Calculated properties

V2AlC in P63/mmc, Ta migration by the interstitial mechanism by DFT (r2SCAN) → μ(Ta) at the transition state 0 Bohr magnetons, V$_{rel}$ (saddle point) 22.6 Å^3, shortest Ta-Al interatomic distance at the saddle point 2.43 Å, shortest Ta-V interatomic distance at the saddle point 2.50 Å